[DFT-r2SCAN] CsVCl6 (space group F-43m, no. 216), (110) surface plane, 14.2 Å film: electron affinity = 6.34 eV
[DFT-r2SCAN] CoPt2Ni (space group P4/mmm, no. 123), (110) surface plane, 3.8 Å film: E_vac − EF = 5.25 eV
[MS1] VSiSb (space group P4/nmm, no. 129), point defect Nb(V), 1 in 8: mean density of states in a window of roughly ±0.4 eV centred on EF = 0.229 states/eV per atom
[DFT-HSE06] CeCu2Si2 (space group I4/mmm, no. 139), (100) surface plane, 8.1 Å film (remark: doubtful: it includes the strain energy of another functional's geometry): surface energy σ = 1.79 J m⁻²
[vdW-DF3-opt1] BaMg2PtAu (space group I4mm), (100) surface, 6.6 Å film (remark: doubtful): mean density of states in a window of roughly ±0.2 eV centred on EF = 0.305 states/eV per atom
[DFT-HSE06] Cd4ZnS3Se2 (space group Cm), (010) surface, 6.2 Å film: computed minimum direct band gap = 2.638 eV
[r2SCAN+rVV10] Cu3AsS4 (space group Pmn21, no. 31), point defect Fe(Cu) (site 1 of 2), 1 in 12 (remark: doubtful: it includes the strain energy of another functional's geometry): substitutional energy = 0.18 eV
[DFT-PBEsol] Hf2Sn (space group I4/mmm, no. 139), (001) surface plane, 4.8 Å film: E_vac − EF = 3.53 eV
[r2SCAN+D3(BJ)] CaMgP2Se6 (space group R3, no. 146), free-standing 2D crystal, 3 layers: computed minimum direct band gap = 2.485 eV
[DFT-r2SCAN] La4AsTe3 (space group R-3m, no. 166), (10-10) surface plane, 5.1 Å film: mean density of states in a window of roughly ±0.2 eV centred on EF = 0.533 states/eV per atom
[DFT-HSE06] V4NiGa (space group Cmmm, no. 65), (010) surface plane, 18.6 Å film: computed Eg = 0.00 eV
[DFT-HSE06] La5Cu4Zn (space group P4/mmm, no. 123), (110) surface plane, 10.2 Å film: mean density of states in a window of roughly ±0.2 eV centred on EF = 0.818 states/eV per atom
[DFT-HSE06] Ba5InGa2 (space group Fmmm, no. 69), point defect Sn(Ga), 1 in 8: mean density of states in a window of roughly ±0.4 eV centred on EF = 0.850 states/eV per atom
[DFT-HSE06] Rb5AuO2Po (space group P4/mmm, no. 123), neutral point defect V(Po), 36-atom cell, from the pure elements (remark: doubtful: it includes the strain energy of another functional's geometry): energy of formation = 3.69 eV
[r2SCAN+D3(BJ)] Y2SnS (space group I41/amd, no. 141): mean density of states in a window of roughly ±0.4 eV centred on EF = 0.230 states/eV per atom
[r2SCAN+rVV10] rhombohedral chromic iodide, free-standing 2D crystal, 1 layer: cleavage energy = 0.22 J m⁻²
[DFT-HSE06] BaMgAsF (space group P4/nmm, no. 129), (100) surface plane, 10.9 Å film: surface energy σ = 0.77 J m⁻²
[DFT-HSE06] ordered YGa0.75Al0.25 (space group Pmm2, no. 25): mean density of states in a window of roughly ±0.4 eV centred on EF = 0.576 states/eV per atom
[vdW-DF2] MgCu3Zn2, (10-10) slab, about 11 Å thick: mean density of states in a window of roughly ±0.2 eV centred on EF = 0.359 states/eV per atom
[DFT-r2SCAN] LaAu2ZnAl2 (space group C2/m, no. 12): mean density of states in a window of roughly ±0.4 eV centred on EF = 0.440 states/eV per atom
[MACE-MPA-0 (machine-learned potential)] TiTa3Nb2C3 (space group P3m1), neutral Ta-on-Nb antisite (site 1 of 2), 36-atom cell, from the pure elements: energy of formation = -0.21 eV
[DFT (LDA)] LaAlGeO5 (space group C2/c, no. 15), neutral point defect V(O) (next to 2 Al), 32-atom cell, from the pure elements (remark: doubtful: it includes the strain energy of another functional's geometry): energy of formation = 7.09 eV
[HISS+SOC] MgGeAs2 (magnesium germanium diarsenide) (space group I-42d, no. 122): computed maximum gap around the Fermi energy = 1.932 eV, computed gap between the highest occupied and lowest unoccupied levels = 1.932 eV
[HSE03] MgCdCu3Si (space group P63mc, no. 186): computed Eg = 0.00 eV